Calculations on the dissociation of adsorbed SiHCl2 into adsorbed SiHCl and Cl on Mo(321) with rev-vdW-DF2 yield a transition-state Cl–Si bond length for the bond being broken of 2.60 Å, a magnitude of the imaginary frequency at the transition state in the rigid-slab approximation of 117 1/cm, a net atomic Bader charges summed over the adsorbate in the transition state of -1.01 e and a ZPE(TS) − ZPE(reactant state) of -0.01 eV.